Calculated properties

Within DFT-PBEsol, a (112̄0) slab of HfMoN₂ (P6̄m2) (7.4 Å thick) is found to have a work function φ of 4.0 eV. Within DFT-PBEsol, a (100) surface slab of Ta₃Ga₂ (~10 Å thick, outermost Ga replaced by Cd) is found to have a work function φ of 4.5 eV. A (001) slab of rock-salt TiN (Fm3̄m) (6.4 Å thick) was studied in DFT-PBE, where its work function φ equals 2.9 eV. When TiN (Fm-3m) is measured, the work function is 3.74 eV. A (111) slab of B32 LiZn (7.0 Å thick) was studied in DFT-r2SCAN, where its work function φ equals 2.8 eV. Within DFT-PBE, Pb substituting for Bi (site 2 of 2) in a sheet of Bi2InSbTe6 (1 in 4) (remark: doubtful) is found to have a work function φ of 5.2 eV. A (100) slab of MnP-type MoAs (Pnma) (9.1 Å thick) was studied in DFT-PBE, where its work function φ equals 4.7 eV. A (100) slab of AgCuNiSn (Pmn2₁) (6.7 Å thick) was studied in DFT-PBE, where its work function φ equals 4.6 eV. A (112̄0) slab of ZrMoCN (P3m1) (4.5 Å thick) was studied in DFT (LDA), where its work function φ equals 4.0 eV.